First-principles data

Formula & Space group & System & Theory & Remark & Result & experiment \\
\hline
amorphous GeSe2 with one added Cu atom & - & most stable site in each amorphous cell, cell-averaged & r2SCAN+rVV10 on r2SCAN geometries & not checked against measurements; a learned potential made the glass; the guest binds to a flaw of the glass in some cells; a charge between them is left out, as it didn't stay on the guest & (+1/−1) transition level above the valence band 0.58 eV & - \\
rhombohedral BaTiO3 & R3m & Cr on Ba's site & DD-RSH-CAM & less sure for a partly filled d or f shell; this method missed its lab check & (+3/+1) transition level above the valence band 1.36 eV; (+3/+1) transition level below the conduction band 3.94 eV; (+1/0) donor level above the valence band 3.13 eV; (+1/0) donor level below the conduction band 2.17 eV & - \\
alpha-alumina & - & B dopant on an O site (B_O) & HSE06 & a charge may not be stable; the host's gap may be too narrow & (+1/0) donor level above the valence band 4.79 eV; (+1/0) donor level below the conduction band 3.32 eV; (0/−1) acceptor level above the valence band 4.90 eV; (0/−1) acceptor level below the conduction band 3.21 eV & - \\
BN (boron nitride) & F-43m & C dopant on a B site (C_B) & r2SCAN with HSE06 band edges & a charge may not be stable; the host's gap may be too narrow; this method missed its lab check & (+1/0) donor level above the valence band 5.22 eV; (+1/0) donor level below the conduction band 0.57 eV; (0/−1) acceptor level above the valence band 5.26 eV; (0/−1) acceptor level below the conduction band 0.53 eV & - \\
ordered Hf0.5Zr0.5O2 & Pc & Mn dopant on a Hf site (Mn_Hf), net magnetization 2 μB (q = +1), 3 μB (q = 0) & HSE06 & the spin is unsure; may be a broken-symmetry spin state & (+1/0) donor level above the valence band 0.86 eV; (+1/0) donor level below the conduction band 4.76 eV & - \\
InGaZnO4 & P2/m & Ag on Ga's site, with its cations ordered, net spin 1 μB at charge -1 and 0 μB at charge -2 & HSE06 & - & (−1/−2) double acceptor level above the valence band 2.69 eV; (−1/−2) double acceptor level below the conduction band 0.33 eV & - \\
wurtzite GaN & P63mc & As on Ga's site, net spin 1 μB at charge +1 and 0 μB at charge 0 & r2SCAN & one charge is never the lowest (negative U); this method missed its lab check & (+1/0) donor level above the valence band 1.93 eV; (+1/0) donor level below the conduction band 0.44 eV & GaN (P63mc): defect level above the valence band 0.6 eV (for As, donor-like state, approximate value) \\
an adatom of Ti on free-standing monolayer 2H-WTe2 & - & - & r2SCAN+rVV10 & such values missed their lab check & (+2/+1) double donor level above the valence band -0.57 eV; (+2/+1) double donor level below the conduction band 1.74 eV; defect level ε(+2/+1) with respect to the vacuum level -5.45 eV & - \\
alpha-quartz germanium dioxide & - & Ta dopant on a Ge site (Ta_Ge) & r2SCAN with HSE06 band edges & spin-orbit coupling matters here, and is left out; less sure for a partly filled d or f shell; the host's gap may be too narrow; this method missed its lab check & (+1/−1) transition level above the valence band 4.74 eV; (+1/−1) transition level below the conduction band 0.74 eV & - \\
β-silicon nitride & P63/m & N-on-Si antisite (N_Si), net magnetization 1 μB (q = -4), 0 μB (q = -5) & HISS & one charge is never the lowest (negative U); the same atoms are lower as another defect; an unsure charge correction; this method missed its lab check & (−4/−5) transition level above the valence band 5.30 eV; (−4/−5) transition level below the conduction band 1.33 eV & - \\
free-standing 1T-SnS2 monolayer with Ge at the Sn site & - & - & r2SCAN+rVV10 & the carrier is lower when delocalised; one charge is never the lowest in HSE06 (negative U); such values missed their lab check & (+2/+1) double donor level above the valence band 0.15 eV; (+2/+1) double donor level below the conduction band 1.81 eV; defect level ε(+2/+1) with respect to the vacuum level -6.97 eV; (+1/0) donor level above the valence band -0.40 eV; (+1/0) donor level below the conduction band 2.35 eV; defect level ε(+1/0) with respect to the vacuum level -7.51 eV & - \\
ZnTe (zinc telluride) & F-43m & As dopant on a Te site (As_Te) & HSE06 & spin-orbit coupling matters here, and is left out; may be too deep; not checked against measurements & (0/−1) acceptor level above the valence band 0.22 eV; (0/−1) acceptor level below the conduction band 2.11 eV & ZnTe (F-43m): defect level above the valence band 79 meV (for As, acceptor) \\